Calculated properties

Ga4Te2SeS in P3m1, trigonal, biaxial ε∥ = +1.2%, (0001) plane / PET-MAD-S 1.6+D3(BJ) (machine-learned potential) / energy relative to the unstrained cell: 2.259 meV/atom / mean in-plane stress, positive in tension: 1.152 GPa
CdAl2HfO6 in P-3m1, +1.5% biaxial strain in the (0001) plane / PET-MAD-S 1.6 (machine-learned potential) / energy relative to the unstrained cell: 3.835 meV/atom / mean in-plane stress, positive in tension: 3.575 GPa
SmLa in R-3m, rhombohedral, +1.5% uniaxial strain parallel to [1-100] / PET-OMat-S (machine-learned potential) / energy relative to the unstrained cell: 0.907 meV/atom / uniaxial stress, positive in tension: 0.548 GPa
SnSiGe2 in C2/m, monoclinic, biaxial ε∥ = -2%, (001) plane / DFT (PBE) / energy relative to the unstrained cell: 7.977 meV/atom / mean in-plane stress, positive in tension: -2.453 GPa
Ag3Cu2NiSn2 in Pmm2, -1% biaxial strain in the (010) plane / PET-OMat-S (machine-learned potential) / energy relative to the unstrained cell: 1.235 meV/atom / mean in-plane stress, positive in tension: -1.145 GPa
w-BN in P63mc, -2.4% uniaxial strain along [11-20] / GFN1-xTB (tight binding) / energy relative to the unstrained cell: 9.671 meV/atom / uniaxial stress, positive in tension: -22.25 GPa
As4S3Se3 in Cm, monoclinic, -2.25% biaxial strain in (100), no Poisson relaxation / PBE+D3(BJ) / energy relative to the unstrained cell: 9.416 meV/atom / mean in-plane stress, positive in tension: -2.954 GPa
Pd3Ni5 in Pm, monoclinic, biaxial ε∥ = -2.4%, (001) plane / SevenNet-0 (machine-learned potential) / energy relative to the unstrained cell: 8.641 meV/atom / mean in-plane stress, positive in tension: -4.772 GPa
Ta2O5 in Pmmn, orthorhombic, biaxial ε∥ = +1%, (100) plane / DFT (PBE) / energy relative to the unstrained cell: 2.665 meV/atom / mean in-plane stress, positive in tension: 3.169 GPa
PtAl2 in I4/mmm, -3% biaxial strain in the (001) plane / EAM (force field) (remark: doubtful: it relaxed to a cell whose proportions differ from the given one's by over 8%) / energy relative to the unstrained cell: 9.901 meV/atom / mean in-plane stress, positive in tension: -3.002 GPa
LiGaGe in P63mc, hexagonal, biaxial ε∥ = +2%, (0001) plane / AM05 / energy relative to the unstrained cell: 7.022 meV/atom / mean in-plane stress, positive in tension: 2.827 GPa
hcp Cu, +2.4% biaxial strain in (11-20), no Poisson relaxation / GFN1-xTB (tight binding) / energy relative to the unstrained cell: 7.357 meV/atom / mean in-plane stress, positive in tension: 3.289 GPa
BaSrO2 in R-3m, rhombohedral, -4.5% biaxial strain in (0001), no Poisson relaxation / DFT (PBE) / energy relative to the unstrained cell: 50.06 meV/atom / mean in-plane stress, positive in tension: -9.726 GPa
beta-quartz SiO2, -0.75% uniaxial strain parallel to [0001] / BKS (force field) / energy relative to the unstrained cell: 0.245 meV/atom / uniaxial stress, positive in tension: -0.751 GPa
Si2GeO6 in C222, orthorhombic, biaxial ε∥ = -0.8%, (001) plane / rigid-ion Morse (force field) / energy relative to the unstrained cell: 0.782 meV/atom / mean in-plane stress, positive in tension: -1.057 GPa
Y3LuO6 in R3, rhombohedral, biaxial ε∥ = +3.6%, (0001) plane / SevenNet-0 (machine-learned potential) / energy relative to the unstrained cell: 32.34 meV/atom / mean in-plane stress, positive in tension: 9.766 GPa
Ba2CuTlO5 in P4/mmm, +1% biaxial strain in the (001) plane / DFT (PBE) / energy relative to the unstrained cell: 1.407 meV/atom / mean in-plane stress, positive in tension: 1.367 GPa
MoS2, freestanding sheet, strained -1.6% along both in-plane axes / GFN1-xTB (tight binding) / energy relative to the unstrained cell: 5.524 meV/atom / mean in-plane stress, positive in tension: -1.841 N/m
NaCl-type SnSb, +2.4% biaxial strain in (001), no Poisson relaxation / SevenNet-l3i5 (machine-learned potential) / energy relative to the unstrained cell: 11.95 meV/atom / mean in-plane stress, positive in tension: 2.514 GPa
anti-Ruddlesden-Popper Ba4Sb2O, -3% uniaxial strain parallel to [110] / DFT (PBE) / energy relative to the unstrained cell: 6.562 meV/atom / uniaxial stress, positive in tension: -1.906 GPa
GaAl3As4 in Amm2, orthorhombic, biaxial ε∥ = +2.4%, (100) plane / DFT (PBEsol) / energy relative to the unstrained cell: 11.79 meV/atom / mean in-plane stress, positive in tension: 3.406 GPa
BaPbSn2O6 in P4/mmm, tetragonal, +1% uniaxial strain parallel to [001] / DFT (PBE) / energy relative to the unstrained cell: 0.823 meV/atom / uniaxial stress, positive in tension: 2.072 GPa
GeSi2N4 in Pm, +0.5% uniaxial strain along [010] / GFN1-xTB (tight binding) / energy relative to the unstrained cell: 0.276 meV/atom / uniaxial stress, positive in tension: 1.494 GPa
SnMgGe2N4 in Cm, monoclinic, biaxial ε∥ = +1.2%, (001) plane / DFT (PBEsol) / energy relative to the unstrained cell: 2.322 meV/atom / mean in-plane stress, positive in tension: 2.447 GPa